orthorhombic HfZrIr in Fmmm, #69, (010) surface by r²SCAN => E_surf 2.00 J/m²
monoclinic Tm2MgTiO6 in P21/c, #14 by r²SCAN => heat of formation -3.65 eV atom⁻¹
Ba7CaW8N24 in P1, (111) surface by r²SCAN => E_surf 0.68 J/m²
orthorhombic MnPd4 in Cmmm, #65 by r²SCAN => magnetic moment per atom 1.06 Bohr magnetons per atom
triclinic KTe2F9 in P-1, #2, (10-1) surface by r2SCAN+rVV10 => E_surf 0.28 J/m²
monoclinic Pb2V3O9 in Cc, #9, (130) surface by r2SCAN+U (remark: may be polar) => E_surf 0.66 J/m²
Zn2Ta2O7 in Fd-3m by HSE06 => calculated band gap 3.46 eV
tetragonal V5Se4 in I4/m, #87, (310) surface by PBEsol => E_surf 0.79 J/m²
orthorhombic Y2Ni9Ga in Cmmm, #65, (130) surface by r²SCAN => E_surf 2.06 J/m²
orthorhombic K2SnSe3 in Cmce, #64 by r2SCAN+rVV10 => K_0 23 GPa
Hf3SnO8 in P-1 by r²SCAN => heat of formation -3.30 eV atom⁻¹
tetragonal K4SeCl2 in I41/amd, #141 by DD-r2SCANH with spin-orbit coupling => calculated band gap 4.81 eV